Crystal; Space group; System; Method; Remark; Result
Ti2MoWSe8; P-6m2; 1 + 1 superlattice; GFN1-xTB (tight binding); doubtful: it relaxed to a cell whose proportions differ from the given one's by over 8%; DOS within ~0.4 eV of EF 0.632 states/eV per atom
MoZr2HfC2N2; Pm; 2:2 superlattice; SCAN; -; DOS within ~0.4 eV of EF 0.330 states/eV per atom
AlCuNi; I4mm; -; GGA-PBE; -; DOS within ~0.4 eV of EF 0.458 states/eV per atom
Zr2CN; P-6m2; 4:4 superlattice; GGA-PBEsol; -; DOS within ~0.4 eV of EF 0.255 states/eV per atom
NiCuRu4; P-3m1; 1:1 superlattice; GGA-PBEsol; -; DOS within ~0.4 eV of EF 1.169 states/eV per atom
In2MnAlO6; P-6m2; 1 + 1 superlattice; GGA-PBEsol; -; "DOS within ~0.4 eV of EF 0.088 states/eV per atom; spin polarization around the Fermi energy -13.69 %; maximum local spin moment 3.305 μ_B"
NbTaCN; Pmm2; 3:3 superlattice; GGA-PBE; -; DOS within ~0.4 eV of EF 0.531 states/eV per atom
MgLi; P-6m2; 1:1 superlattice; GGA-PBEsol; -; DOS within ~0.4 eV of EF 0.454 states/eV per atom